Computed values

r²SCAN run on cesium dititanate (Cs2Ti2O5) in C2/m, (110) slab finished: specific surface energy = 0.42 J/m2
r2SCAN+rVV10 run on Rh2SnAs in P21/c, (210) surface finished: vacuum work function = 4.77 eV
r2SCAN+U+rVV10 run on Ba6Ca2La6AgW6O36 in P-1, element: O finished: surface oxygen vacancy formation energy = 3.35 eV
r²SCAN run on Na3MnCr3S8 in R-3m finished: formation energy per atom = -1.19 eV atom⁻¹
r²SCAN run on ZrZnAs2 in Pmmn, (001) surface finished: specific surface energy = 0.74 J/m2
r²SCAN run on Ca3Y4S8 in C2/m finished: cell volume per atom = 23.2 Å^3/atom
r2SCAN+rVV10 run on Mg3ZnTe4(11-20) surface in P3m1 finished: electron affinity χ from a semilocal functional = 4.49 eV, semilocal ionization energy = 5.33 eV
a learned potential (on structures that it relaxed and DFT didn't) run on MgSn2O5 in Cmcm, ion: Cu, by: interstitial, directions: 1 finished: ML-potential diffusion barrier for interstitial copper along the most favourable path = 1.37 eV
r²SCAN run on Ti4Fe3Hg2 in I4/mmm finished: cell volume per atom = 15.6 Å^3/atom
r2SCAN+rVV10 run on Zr2N2Te in P-3m1 finished: computed electronic band gap = 0.00 eV
r²SCAN run on CaLu2ZrS6 in C2/m finished: effective static dielectric constant seen by a point charge = 15.1
r²SCAN run on Tl2Pb4La4Ti5O21 in P4/m finished: total magnetic moment per atom = 0.00 μ_B/atom
r2SCAN+U ΔSCF, scaled to measurement run on stillwellite-type calcium borophosphate finished: estimated lowest 4f→5d absorption energy of Ce³⁺ = 4.30 eV
r²SCAN run on TmNb3MoS8 in Cmcm finished: cell volume per atom = 19.9 Å^3/atom
DD-r2SCANH with spin-orbit coupling run on BaSn2TeSe2 in P-3m1 finished: computed electronic band gap = 1.10 eV
r²SCAN run on W9InAs2 in P4/mmm finished: total magnetic moment per atom = 0.00 μ_B/atom